Simulation summary

[r²SCAN+rVV10] In3GaSe4 in Cm, No. 8, zinc incorporated on the indium sublattice (site 3 of 3), 1 of 12 replaced (remark: doubtful: it includes the strain energy of another functional's geometry): substitution energy = 0.7 eV
[HSE06] Ga4NP2Sb (11-20) surface in P3m1, No. 156, 3.8 Å thick film: theoretical band gap = 2.6 eV
[r²SCAN] HfZr2Cr2N5 (010) surface in C2/m, No. 12, 8.9 Å thick film: work function = 2.6 eV
[GGA-PBEsol] FeIr3 in Pm-3m, No. 221, molybdenum incorporated on the iron sublattice, x_Mo = 25% (remark: doubtful): change in volume per atom = 4.430 %
[r²SCAN-L] BaCu2P4 in Fddd, No. 70: theoretical band gap = 0.4 eV
[r²SCAN] Mg4Al7Ge in C2, No. 5, mid pair (remark: doubtful): interaction energy of the pair (negative for attraction) = 0.028 eV
[r²SCAN] Fe3Ge in Fm-3m, No. 225, calcium incorporated on the iron sublattice (next to 4 Fe and 4 Ge), 1 of 24 replaced: density of states within about 0.4 eV of the Fermi level = 0.617 states/eV per atom, spin polarisation near the Fermi level = -50.29 %, net spin moment of the cell = 56.73 μB, largest spin moment on one atom = 2.804 μB
[HSE12s] RbHgBr3 (110) surface in C2/m, No. 12, 8.3 Å thick film: electron affinity = 3.7 eV
[HSE06] Ge8Si5C3 in Cm, No. 8, arsenic incorporated on the silicon sublattice (site 1 of 5), 1 of 15 replaced (remark: doubtful: it includes the strain energy of another functional's geometry): substitution energy = 0.6 eV
[HISS+SOC] Zr2TaSe6 in R-3, sheet, 2 layers: work function = 5.1 eV
[r²SCAN] PtAgCu6 in P4/mmm, No. 123, palladium incorporated on the silver sublattice, 1 of 4 replaced: density of states within about 0.4 eV of the Fermi level = 0.285 states/eV per atom
[HSE12s] NiAs-type NbS (10-10) surface, 14.1 Å thick film: work function = 4.1 eV
[SOGGA] Ca6NiSb2 in P-62m, No. 189, lead incorporated on the antimony sublattice, 1 of 12 replaced: density of states within about 0.4 eV of the Fermi level = 0.626 states/eV per atom
[MN15-L] CaNi4O8 in R-3m, Sb substituting for Ni (site 1 of 2), 25% Sb: density of states within about 0.4 eV of the Fermi level = 0.092 states/eV per atom, spin polarisation near the Fermi level = 95.08 %, net spin moment of the cell = 3 μB, largest spin moment on one atom = 0.870 μB
[MACE-MPA-0 (machine-learned potential)] ScCu4Al in F-43m, No. 216, gallium incorporated on the aluminum sublattice, 1 of 4 replaced: substitution energy = 0.1 eV
[HSE06] In2Ga6P7As in Cm, No. 8, neutral missing phosphorus atom (site 5 of 5), 32-site supercell, all Δμ = 0 relative to the elemental phases (remark: doubtful: it includes the strain energy of another functional's geometry): formation energy = 3.1 eV
[r²SCAN] Ba2Zn4Si3GeO14 in Pm, No. 6: density = 4.428 g/cm³, mean distance to the nearest neighbour = 1.783 Å, lattice constant a = 7.613 Å, lattice constant b = 6.646 Å, lattice constant c = 7.654 Å, β of the conventional cell = 117.4 °
[HSEsol] Mn2Ga2Si (10-10) surface in P-3m1, No. 164, 10.4 Å thick film (remark: doubtful: it includes the strain energy of another functional's geometry): surface energy = 1.2 J/m²
[HSE06] GeSi4C4Sn in I-4, No. 82: theoretical widest gap near the Fermi level = 1.709 eV, theoretical gap between filled and empty levels = 1.709 eV
[r²SCAN+rVV10] Cd4HgSSe4 in Imm2, No. 44: theoretical widest gap near the Fermi level = 0.710 eV, theoretical gap between filled and empty levels = 0.710 eV
[GGA-PBEsol] Mg3ZnAl3Ge2 (10-10) surface in P-62m, No. 189, 5.8 Å thick film: density of states within about 0.2 eV of the Fermi level = 0.541 states/eV per atom
[PET-OMat-S (machine-learned potential)] Ga4Al3In3P4Sb6 in Cm, No. 8: shear modulus (Hill average) = 27.03 GPa, Young's modulus (Hill average) = 68.87 GPa, highest zone-centre vibration of the computed cell = 348.9 cm⁻¹, energy of mixing from Ga2Al3P2Sb3 and Ga2In3P2Sb3 in the R3m structure = -0.066 meV/atom, Poisson's ratio (Hill average) = 0.274, Vickers hardness (empirical estimate) = 4.082 GPa
[LDA] Co2ZrSi2 in I4/mmm, No. 139, lead incorporated on the silicon sublattice, 1 of 10 replaced: density of states within about 0.4 eV of the Fermi level = 0.658 states/eV per atom
[r²SCAN] Na4RuH6 in R-3c, Rh substituting for Ru, 1 in 4 (remark: doubtful): net spin moment of the cell = 0.407 μB, largest spin moment on one atom = 0.102 μB
[PET-OMat-S (machine-learned potential)] Ti4RuNi3 in P4/mmm, No. 123, platinum incorporated on the nickel sublattice (site 2 of 3), 1 of 12 replaced: substitution energy = -1.0 eV
[r²SCAN+rVV10] Fr2TeS2 in Cmc21: mean electron effective mass = 0.64 electron masses
[GGA-PBEsol] BaCrP2O7 in P-1, No. 2, neutral missing oxygen atom (site 3 of 7), calculated in a cell of 44 atoms: net spin moment of the cell = 16 μB, largest spin moment on one atom = 3.210 μB
[r²SCAN] rock-salt YN in Fm-3m: hole mass (harmonic mean over directions) = 0.377 m_e
[rev-vdW-DF2] Mg6RhAg (100) surface in I4/mmm, No. 139, 4.6 Å thick film: work function = 3.8 eV
[LDA] Hf2Zn3Ga in Pmm2, No. 25: density of states within about 0.4 eV of the Fermi level = 0.459 states/eV per atom
[SevenNet-l3i5 (machine-learned potential)] In3Au6Bi2Sb in Cm, No. 8: formation energy = -0.1 eV per atom
[r²SCAN] SrH2PbO2Br2 (010) surface in Cm, No. 8, 10.1 Å thick film: distance between the film's outermost nuclei = 9.960 Å, shortest distance between two atoms = 0.961 Å